Within r2SCAN, Pb4SSe2Te in P4/mmm (ε_biax = -1% in the (001) plane) is found to have a volume per atom of 29.7 A^3/atom.
Si2CGe in I-42d (ε_biax = -0.75% in the (001) plane) was studied in PBEsol, where its volume per atom equals 14.7 A^3/atom.